ωB97M-V//ωB97X-D3(BJ) gives MoO2Br⁺ → O⁺ + MoOBr in the gas phase (remark: not checked against measurements) a dissociation energy at 0 K of 10.52 eV.
DFT (PBEsol) predicts that the band of the twist of SiH2 bonded to Cl and Ge (one mode per cell) at the reacting site before the step SiH2Cl* → SiH* + HCl(g) (at two bonded surface atoms (Ge-SiH2Cl and Ge-H)) on otherwise H-passivated (110) surface of Si (cell covering 1.3 square nanometres) has a harmonic wavenumber of 652 cm-1.
LAK gives Pd3Te2 (Cmcm) (DFT-r2SCAN optimised structure, a0 < c0 < b0) a mean Fermi velocity of 6.24 ×10⁵ m/s.
detailed balance with unit sticking on rev-vdW-DF2 gives SiCl3F adspecies on the Si termination of C54 TiSi2(111) (remark: this method missed its lab check on binding energies) a log10 of the desorption rate constant in s⁻¹ (200 °C) of 12.8, a log10 of the desorption rate constant in s⁻¹ (300 °C) of 13.2 and a log10 of the desorption rate constant in s⁻¹ (400 °C) of 13.6.
DFT (r2SCAN) predicts that a Ga atom (bonded to 4 O; 3.93 Å from the defect) at an O vacancy holding one H (charge -1; as H on metal; the missing O was bonded to 1 In and 2 Zn; nearest metals Zn at 1.9 Å, Zn at 2.3 Å, Zn at 2.9 Å, In at 2.9 Å and Zn at 3.3 Å) in In-Ga-Zn oxide (amorphous, 1:1:2 metal atomic ratio) (remark: not checked against measurements; a learned potential made the glass; it may ionize in a larger cell; metals trap two of the electrons, and in HSE06 such forms are almost never as stable as charge +1; includes a lasting rearrangement of the glass; without the cell's charged background, about 0.2 eV higher per unit of positive charge; with the core hole its sign may differ) has an initial-state Ga 1s binding-energy shift (relative to its element's mean in the defect-free film) of 0.30 eV and an initial-state Ga 1s binding-energy shift (relative to the same atom without the defect) of 0.26 eV.
LAK on r²SCAN geometries predicts that an In atom (neighbours O at 2.13, 2.16, 2.17 and 2.17 Å; nearest metal Ga at 3.03 Å; 2.0 Å from the defect) with the most spin in its sphere at an O vacancy (charge +1; the missing O was bonded to 2 In and 2 Zn; nearest metals In at 2.0 Å, Zn at 2.1 Å, Zn at 2.3 Å, In at 2.8 Å and Zn at 3.2 Å) in In-Ga-Zn oxide (amorphous, 1:3:2 metal atomic ratio) (remark: a learned potential made the glass; this form is never the stable one in HSE06) has a net s spin on the atom (in its PAW sphere) of 0.125 electrons, a net p spin on the atom (in its PAW sphere) of 0.075 electrons and a net d spin on the atom (in its PAW sphere) of 0.005 electrons.
harmonic transition-state theory on optB88-vdW//rev-vdW-DF2 gives the decomposition of surface-bound C2H4 to surface-bound CH2CH and H on Rh(111) with 4.0 coadsorbed CH per nm² (1.01 nm² of surface per periodic cell) (remark: the same calculation in rev-vdW-DF2 missed its lab check on clean surfaces' barriers; any barrier to entering the layer is left out) a log10 of the reaction probability per collision from the gas (300 °C, if the layer doesn't block it) of 0.0.
DFT (PBEsol) predicts that wurtzite-type GaN with strontium substituted on 25% and tin on 25% of the cation sites (relaxed lattice parameters and positions (zero stress), one Ga24Sr12Sn12N48 SQS, no configurational averaging) (remark: the same calculation in HSE06 missed its lab check) has a computed band gap (counting any defect levels) of 0.04 eV.